Simulation summary

AlF6LiMn (space group P312) by r2SCAN+U -> ρ 3.53 g cm⁻³, decomposition energy (negative if stable) -17 meV per atom; vs observed: AlF6LiMn (trigonal): density 3.45 g/cm³ (X-ray density)
Na2NbO6Ru (space group P21/c) by r2SCAN+rVV10 -> highest magnetic moment on any atom 1.34 μB, saturation magnetisation μ_0M_s 0.00 T, ferromagnetic stabilization energy relative to the lowest competing magnetic order -186 meV per magnetic atom
MnFe3Co4 (space group Im-3m) by PBE -> highest magnetic moment on any atom 3.02 μB, saturation magnetisation μ_0M_s 2.30 T, abs(P(EF)) 12 %, ferromagnetic stabilization energy relative to the lowest competing magnetic order 119 meV per magnetic atom
BeP2N4 (space group Fd-3m) by HSE06 -> theoretical min. direct gap 5.20 eV
K3AsS4 (space group Pnma) by r2SCAN+rVV10 -> formation energy per atom -1.06 eV per atom
CdLa4O6S2Zn (space group I-4m2) by r²SCAN -> O p-orbital contribution to the top of the valence band 77 %
IO2Pa (space group P-3m1) by r2SCAN+rVV10 -> decomposition energy (negative if stable) -54 meV per atom
Mn2NiO6Os (space group P1) by r2SCAN+U -> ρ 7.14 g cm⁻³, density of states at the Fermi level 0.103 per eV per atom
Na2LiDyCl6 (space group R3), ion: Li, by: interstitial by the learned potential PET-OMat (on structures that it relaxed and DFT didn't) -> Li interstitial migration barrier (MLIP) 0.51 eV, ML-potential 3D percolation barrier for interstitial Li migration 0.65 eV
BBeNi (space group Cmcm) by PBE -> magnetic moment per atom 0.00 μ_B/atom
AlMgPSe (space group Pmn21) by r2SCANh -> theoretical VBM–CBM gap 3.12 eV
AgCaLi2 (space group Fm-3m) by r²SCAN -> formation energy per atom -0.06 eV per atom
F6FeMn (space group C2/c) by a study of an altermagnet's splitting in HSE06 (with r2SCAN's k-mesh correction) (remark: from a coarse k-mesh) -> HSE06 mean altermagnetic band splitting 0.125 eV
Cr5CsSe8 (space group C2/m) by PBE -> ρ 5.43 g cm⁻³, cohesive energy per atom 3.68 eV per atom
NaLaSe2 (space group R-3m) by r²SCAN -> decomposition energy for Se(s) loss 3.28 eV per Se atom, weight loss as selenium in the first decomposition step 8.2 %
LaBiNi2O6 (space group Pc) by r2SCAN+U -> magnetic moment per atom 0.00 μ_B/atom
FMo2S (space group P-6m2) by PBE -> theoretical VBM–CBM gap 0.00 eV
CrMg2Mn3O8 (space group P-1) by r²SCAN (remark: the magnetic order is undecided) -> highest magnetic moment on any atom 3.26 μB, saturation magnetisation μ_0M_s 0.08 T, ferromagnetic stabilization energy relative to the lowest competing magnetic order -39.1 meV per magnetic atom
B3 magnesium oxide by r2SCAN+U -> theoretical min. direct gap 4.33 eV; vs observed: MgO (magnesia, Fm-3m): band gap 7.8 eV
BaPdSbSn2 (space group I4mm) by r²SCAN -> formation energy per atom -0.71 eV per atom
Eu2InLi (space group Fm-3m) by r²SCAN -> B0 27 GPa
Cl4FPa (space group Cc) by HSE06 -> theoretical VBM–CBM gap 3.89 eV
N3Na3Re (space group Cmcm) by r²SCAN -> ρ 4.64 g cm⁻³, cohesive energy per atom 3.98 eV per atom, density of states at the Fermi level 0.32 per eV per atom
CuLa3S7Si (space group P63) by HSE06, on the structure from r2SCANh, of the electrons alone, at long wavelengths -> refractive index from the HSE06 hybrid functional 2.472, HSE06 birefringence 0.047
Al4ScU (space group F-43m) by PBE -> magnetic moment per atom 0.00 μ_B/atom
GeIr2Si (space group P21/m) by r²SCAN -> theoretical VBM–CBM gap 0.00 eV
HN3OSi3 (space group P21) by DD-r2SCANH -> theoretical VBM–CBM gap 8.66 eV
Cs2NaO8TlW2 (space group P3m1) by HSE06 -> magnetic moment per atom 0.00 μ_B/atom
NiCu3N (space group Pm-3m) by r²SCAN -> magnetic moment per atom 0.00 μ_B/atom
Na4Si5N8 (space group Pba2) by r²SCAN -> ρ 3.10 g cm⁻³, decomposition energy (negative if stable) 52 meV per atom, cohesive energy per atom 4.91 eV per atom
AlLi3P2 (space group I-42d) by HSE06 -> theoretical min. direct gap 2.12 eV; vs observed: AlLi3P2 (orthorhombic, Cmce): band gap 2.75 eV (approximate value)
CrMn3P4 (space group Pm) by PBE -> ρ 5.84 g cm⁻³, decomposition energy (negative if stable) 5 meV per atom, cohesive energy per atom 4.32 eV per atom, density of states at the Fermi level 0.50 per eV per atom